bare AlN(10-10) surface, ordered monolayer of the thiol C10H5F17S (R-SH → RS* + H*, R = 1H,1H,2H,2H-perfluorodecyl, H* on a surface anion), molecular coverage 2.16 nm⁻², 1 per periodic cell by optB88-vdW on rev-vdW-DF2 geometries (remark: not checked against measurements) => average reaction energy per adsorbate (uncoated surface and gas as reference, negative = favourable) -4.31 eV
zinc blende SiGe, sulfur on the silicon site, an ordered alloy, charge +1, spin 1/2, about Td symmetry, nucleus: Si with 4 Ge at 2.39 to 2.41 Å, 2.39 Å from the atom with the most spin, mean of 12 alike by DD-PBE0 on HSE06 geometries (remark: the isotropic part lacks core polarization) => ²⁹Si isotropic hyperfine coupling constant 3.12 MHz, ²⁹Si dipolar hyperfine coupling T (A∥ = a_iso + 2T) 0.19 MHz